DFT results

With HSE06, we obtain for a-Al2O3/a-InGa3Zn2O8 interface with a nearby oxygen vacancy (a-InGa3Zn2O8 side, 1.6 Å from interface 2, local coordination 1 Ga + 2 Zn, Fermi level at the valence band maximum of a-InGa3Zn2O8, O2 molecule reference) (remark: one site in one model; not checked against measurements) a defect formation energy in charge state +1 of 0.96 eV and a defect formation energy in charge state 0 of 3.54 eV.
With optB88-vdW//rev-vdW-DF2, we obtain for atomic Si adsorbed on Ru(0001) precovered with 11.8 O per nm² (1.02 nm² cell) (remark: the same calculation in rev-vdW-DF2 missed its lab check on clean surfaces) a formation energy with SiH4(g) and H2(g) as reference states of -0.03 eV and a coverage-induced change in adsorption energy from the clean surface (positive if weaker) of 1.11 eV.
Calculations on SiCl3(ads) on Cu(111) with RPBE//rev-vdW-DF2 (remark: the same calculation in rev-vdW-DF2 missed its lab check) yield a formation energy referenced to gas-phase HCl, SiH4 and H2 of -1.96 eV.
With rev-vdW-DF2, we obtain for Co(CO)2(ads) on Co(0001) (remark: this method missed its lab check) a ΔEf [Co(s), CH4(g), H2O(g), H2(g) reference] of 2.86 eV.